BaPbRu₂O₆ (P3m1, #156) was studied in PBEsol (remark: doubtful: the cell and its end members may not have kept one structure), where its ΔH_mix relative to BaRuO₃ (P63mc) and PbRuO₃ (P63mc) equals 6.077 meV per atom.